DFT results

amorphous Al2O3 with 7.2×10¹⁴ OH/cm², MoOCl4 adsorbed, 10 Pa gas pressure, 1.11 nm² cell | transition-state theory on optB88-vdW//r2SCAN+rVV10 (remark: not checked against measurements; includes a surface proton's move; one patch of a glass that a learned potential made; the slab has a lower form) | lg θeq for molecular adsorption at 250 °C, with no reactions considered -0.4
amorphous HfO2 with 6.7×10¹⁴ OH/cm², methoxo(methyl)bis(methylcyclopentadienyl)hafnium adsorbed on a full inhibitor layer of acetic acid (bound by AcOH + OH* → C2H3O2* + H2O; 6.7 per nm²), less one molecule per cell,, 10 Pa gas pressure, 1.19 nm² cell | transition-state theory on optB88-vdW//r2SCAN+rVV10 (remark: not checked against measurements; one patch of a glass that a learned potential made; with estimated vibrations) | lg θeq for molecular adsorption at 250 °C, with no reactions considered -5.8
clean TiN(100), tetrakis(dimethylamido)zirconium adsorbed on a full inhibitor layer of acetic acid (bound by AcOH → C2H3O2* + ½ H2; 5.6 per nm²), 10 Pa gas pressure, 1.78 nm² cell | transition-state theory on rev-vdW-DF2//r2SCAN+rVV10 (remark: not checked against measurements; its electronic state is in doubt; with estimated vibrations) | lg θeq for molecular adsorption at 250 °C, with no reactions considered -12.8
amorphous SiO2 with 4.1×10¹⁴ OH/cm², WF6 adsorbed on a full inhibitor layer of acetic acid (bound by AcOH + OH* → C2H3O2* + H2O; 3.4 per nm²), less one molecule per cell,, 10 Pa gas pressure, 1.45 nm² cell | transition-state theory on rev-vdW-DF2//r2SCAN+rVV10 (remark: not checked against measurements; one patch of a glass that a learned potential made; the slab has a lower form; with estimated vibrations) | lg θeq for molecular adsorption at 400 °C, with no reactions considered -10.7
a-Si3N4 surface bearing 4.3 NH2 groups and 4.3 NH groups per nm², tetrakis(dimethylamido)zirconium adsorbed, 10 Pa gas pressure, 1.16 nm² cell | transition-state theory on ωB97M-V//r2SCAN+rVV10 (remark: not checked against measurements; one patch of a glass that a learned potential made; the slab has a lower form) | lg θeq for molecular adsorption at 250 °C, with no reactions considered -5.1
amorphous Ta2O5 with 4.7×10¹⁴ OH/cm², bis(ethylcyclopentadienyl)ruthenium adsorbed on a full inhibitor layer of aniline (bound by aniline + OH* → C6H6N* + H2O; 3.9 per nm²), 10 Pa gas pressure, 1.27 nm² cell | transition-state theory on optB88-vdW//r2SCAN+rVV10 (remark: not checked against measurements; one patch of a glass that a learned potential made; the slab has a lower form; with estimated vibrations) | lg θeq for molecular adsorption at 250 °C, with no reactions considered -5.8
bare (110) face of molybdenum, tricarbonyl(trimethylenemethane)ruthenium adsorbed on a full inhibitor layer of butanal (bound by butanal → C4H7O* + ½ H2; 5.9 per nm²), 10 Pa gas pressure, 1.54 nm² cell | transition-state theory on optB88-vdW//r2SCAN+rVV10 (remark: not checked against measurements; with estimated vibrations) | lg θeq for molecular adsorption at 250 °C, with no reactions considered -8.9
bare (0001) face of ruthenium, H2O adsorbed on a full inhibitor layer of ethanethiol (bound by EtSH → C2H5S* + ½ H2; 6.3 per nm²), 10 Pa gas pressure, 1.57 nm² cell | transition-state theory on r2SCAN+rVV10 (remark: this method missed its lab check on layers' densities and losses) | lg θeq for molecular adsorption at 250 °C, with no reactions considered -9.9
bare Pt(111), H2 adsorbed, 1.07 nm² cell, gas at 10 Pa | transition-state theory on optB88-vdW//r2SCAN+rVV10 (remark: not checked against measurements; its electronic state is in doubt) | lg θeq for molecular adsorption at 250 °C, with no reactions considered -6.0
bare Co(0001), tricarbonyl(trimethylenemethane)ruthenium adsorbed on a full inhibitor layer of acetic acid (bound by AcOH → C2H3O2* + ½ H2; 6.8 per nm²), 1.47 nm² cell, gas at 10 Pa | transition-state theory on r2SCAN+rVV10 (remark: not checked against measurements; with estimated vibrations) | lg θeq for molecular adsorption at 250 °C, with no reactions considered -11.3
bare (110) face of tungsten, HfCl4 adsorbed on a full inhibitor layer of benzenethiol (bound by PhSH → C6H5* + S* + ½ H2; 2.0 per nm²), less one molecule per cell,, 10 Pa gas pressure, 1.48 nm² cell | transition-state theory on rev-vdW-DF2//r2SCAN+rVV10 (remark: not checked against measurements; with estimated vibrations) | lg θeq for molecular adsorption at 250 °C, with no reactions considered 0.0
bare Cu(111), H2O adsorbed on a full inhibitor layer of pyrrole (bound by pyrrole → C4H4N* + ½ H2; 4.0 per nm²), 1.48 nm² cell, gas at 10 Pa | transition-state theory on rev-vdW-DF2//r2SCAN+rVV10 (remark: r2SCAN+rVV10 missed its lab check on layers' densities and losses; includes a rearrangement of the surface) | lg θeq for molecular adsorption at 250 °C, with no reactions considered -9.3
Si(110) covered by a monolayer of hydrogen (one atom bound to each uppermost Si), (tert-butyl)phosphine adsorbed, 10 Pa gas pressure, 1.25 nm² cell | transition-state theory on ωB97M-V//r2SCAN+rVV10 (remark: not checked against measurements) | lg θeq for molecular adsorption at 250 °C, with no reactions considered -9.0
m-ZrO2(-111) hydroxylated with 4.5 bridging OH nm⁻², tricarbonyl(trimethylenemethane)ruthenium adsorbed on a full inhibitor layer of butanal (bound by butanal + H* → C4H9O*; 3.0 per nm²), 10 Pa gas pressure, 1.33 nm² cell | transition-state theory on rev-vdW-DF2//r2SCAN+rVV10 (remark: not checked against measurements; with estimated vibrations) | lg θeq for molecular adsorption at 250 °C, with no reactions considered -9.9
Cu2O(100) surface bearing 5.6 bridging OH groups per nm², representing the native oxide of copper, tricarbonyl(trimethylenemethane)ruthenium adsorbed on a full inhibitor layer of acetylacetone (enol) (bound by Hacac + OH* → C5H7O2* + H2O; 2.8 per nm²), 10 Pa gas pressure, 1.43 nm² cell | transition-state theory on rev-vdW-DF2//r2SCAN+rVV10 (remark: not checked against measurements; with estimated vibrations) | lg θeq for molecular adsorption at 250 °C, with no reactions considered -11.1